Computed values

According to LAK with a full core hole on r2SCAN geometries, an O atom (neighbours Ga at 1.82 Å (which has 4 O), Zn at 2.01 Å (4 O), Zn at 2.01 Å (4 O), Zn at 2.09 Å (4 O)) in low-density non-crystalline InGaZnO4 (mass density 5.24 g/cm³) (quenched structure 4, no defects, broadening of 1 eV, energy axis shifted so the ZnO peak matches experiment) (remark: not checked against measurements; a learned potential made the glass) has an O K-edge XANES peak cross-section (only peak) of 1.41 Mb.